Computed values

a-SiCN:H (39 at.% H, Si36N22C28H54), reaction Si-CH3 + CH3OH → Si-OCH3 + CH4 of one molecule with one Si-CH3 bond, for one 1.86 Å Si–C bond selected for low transition-state energy, attacked Si coordinated by 2 N and 2 C, leaving C by 3 H and 1 Si, at 110°, 111° and 112° to the breaking bond by r2SCAN+rVV10 (remark: the glass is a bond-switching model) => ΔZPE of the pre-reaction complex (vs. free molecule + bare glass) 0.05 eV, zero-point energy correction to the transition-state energy relative to the free gas and the empty glass -0.05 eV, vibrational zero-point term in the reaction energy (starting from the free molecule and the gas-free glass, ending with the by-product as free gas) -0.01 eV
reaction SiHFClI(g) + e⁻ → SiHClI⁺(g) + F(g) + 2e⁻ by ωB97M-V//ωB97X-D3(BJ) (remark: not checked against measurements) => 0 K thermochemical limit for the reaction 13.99 eV
F interstitial in amorphous In-Ga-Zn-O (In:Ga:Zn = 2:1:2), site where it relaxes to a fluoride ion in charge state -1, d(F–Zn) = 2.03, 2.48 Å, d(F–In) = 2.26 Å, E_F = E_CBM, μ_F = ½E(F2) by r2SCAN meta-GGA (remark: a learned potential made the glass; not checked against measurements; one site in one model) => formation energy in charge state -1 -2.85 eV
amorphous InGaZnO4, O atom (bonded to 3 In; 3.12 Å from the defect) at interstitial H (charge -1; as a hydroxyl; nearest metals Ga at 2.4 Å, In at 2.6 Å, Ga at 2.7 Å, Zn at 2.8 Å and In at 3.3 Å) by HSE06 on r2SCAN geometries (remark: such values missed their lab check; a learned potential made the glass; it may ionize in a larger cell; metals trap two of the electrons, and in HSE06 such forms are almost never as stable as charge +1) => ¹⁷O quadrupolar coupling constant C_Q 5.60 MHz
amorphous InGaZnO_x (In/Ga/Zn molar ratio 2/3/1), O atom (bonded to 2 In and 1 Ga; 1.64 Å from the defect) at interstitial H (charge -1; as a hydroxyl; nearest metals Zn at 2.5 Å, Ga at 2.6 Å, In at 2.8 Å, In at 2.9 Å and In at 3.0 Å) by LAK on r2SCAN geometries (remark: such values missed their lab check; a learned potential made the glass; metals trap two of the electrons, and in HSE06 such forms are almost never as stable as charge +1; includes a lasting rearrangement of the glass) => ¹⁷O quadrupolar coupling constant C_Q 3.49 MHz
bcc Mo(110) / 3.5 O atoms per nm² / bcc W(110) junction, listed bottom to top, strain ≤ 0.3%, close-packed rows parallel by r2SCAN meta-GGA (remark: this method missed its lab check; an idealized interface) => W_sep at the weakest cut 4.66 J/m²
gas-phase dissociative electron attachment e⁻ + C3F8 → n-C3F7 + F⁻, parent molecule: octafluoropropane by B2GP-PLYP-D3(BJ)//ωB97X-D3(BJ) (remark: not checked against measurements) => 0 K thermochemical limit for the reaction 1.83 eV
WS2, recoiling S atom, 2H polytype, bonded to 3 W, 150-atom cell at 0 K, at r2SCAN+rVV10's lattice, kicked about 3° off the line of one of its bonds, towards that neighbour, 3° from pointing at a bonded neighbour, 47° from the c axis, on a line that passes 0.1 Å from the W atom 2.4 Å ahead, one trajectory after a recoil of 17.2 eV by r2SCAN molecular dynamics => kinetic energy of the primary knock-on atom at 4.48 fs 14.72 eV, kinetic energy of the primary knock-on atom at 5.68 fs 12.77 eV, kinetic energy of the primary knock-on atom at 8.42 fs 6.04 eV, kinetic energy of the primary knock-on atom at 11.9 fs 0.04 eV, kinetic energy of the primary knock-on atom at 17.38 fs 6.90 eV, kinetic energy of the primary knock-on atom at 26.62 fs 9.47 eV
TiI4 adsorbed on bare anatase TiO2(101), coverage 0.86 per nm², intact by r2SCAN+rVV10 => minimum I-Ti distance between adsorbate I and surface Ti 2.87 Å, minimum Ti-O distance between adsorbate Ti and surface O 1.89 Å, largest Δd(I-Ti) on adsorption 0.247 Å
cubic BAs, point defect Si_{As}, q = -1, defect density 1×10²⁰ cm⁻³, without phonon-carrier scattering by r2SCAN + T-matrix and Boltzmann transport (remark: this method missed its lab check on dopants that give free carriers) => lattice contribution to the thermal conductivity at 200 K 351 W/(m·K), lattice contribution to the thermal conductivity at 400 K 215 W/(m·K), lattice contribution to the thermal conductivity at 600 K 164 W/(m·K)
gas-phase ligand exchange Ni(CH2CHCH2)Cp + Al(CH3)3 → Ni(CH3)Cp + Al(CH2CHCH2)(CH3)2 by PW6B95-D3(BJ)//ωB97X-D3(BJ) (remark: not checked against measurements) => Δ_rH(298 K) 95.2 kJ mol⁻¹
interstitial C at the metastable form of the coincidence interface of C54 TiSi2(001) with N-terminated TiN(111), one solute in every 1.38 nm², 7:19 surface cells coincident, 4.2° twist, TiN lattice strained by -3.1% and -3.6%, axes ordered from a (shortest) to c (longest) by r2SCAN meta-GGA (remark: this method missed its lab check; an idealized interface, with no sites tried inside the TiN; the clean interface may be only metastable; the fracture surfaces are metastable; the host has moments that may be an artifact; the conductor would break within itself first) => Rice-Wang change in work of separation per solute atom, solute on the TiN fracture surface (negative if embrittling) 0.03 eV, W_sep(segregated) − W_sep(clean) per unit area, solute on the TiN fracture surface 0.00 J/m²
CuAl2 (I4/mcm), interstitial P, under 1 bar each of PH3 and H2, if no compound forms by r2SCAN meta-GGA (remark: not checked against measurements) => common logarithm of the equilibrium P-to-host atom ratio in solid solution at 100 °C -13.3, common logarithm of the equilibrium P-to-host atom ratio in solid solution at 400 °C -6.9, common logarithm of the equilibrium P-to-host atom ratio in solid solution at 800 °C -3.8
bare Rh(111), C atom (bonded to 3 C and Ru; C-C 1.45 to 1.51 Å, C-Ru 2.29 Å) of intact adsorbed Ru(EtCp)2, coverage 1.01 per nm² by RPBE ΔSCF on r2SCAN+rVV10 geometries (remark: its lab check passed, but had no case like this; partly dissociated, with a bond stretched by over 18%) => E_B(C 1s) (E_F = 0, calibrated to one experimental line) 283.98 eV
interstitial Na in OSG (SiCOH) (a quarter of bridging linkages CH2), E_F = (E_VBM + E_CBM)/2 by HSE06 on r2SCAN geometries (remark: not checked against measurements; the glass is a bond-switching model) => minimum-energy charge state q 1 e
an isolated pair of neutral Ga and Br atoms, lowest electronic state found, head-on collision, by centre-of-mass energy by scalar-relativistic PBE0 (remark: not checked against measurements) => closest-approach distance at 1 eV 1.718 Å, closest-approach distance at 3 eV 1.653 Å, closest-approach distance at 10 eV 1.505 Å, closest-approach distance at 30 eV 1.299 Å, closest-approach distance at 100 eV 1.033 Å, closest-approach distance at 300 eV 0.809 Å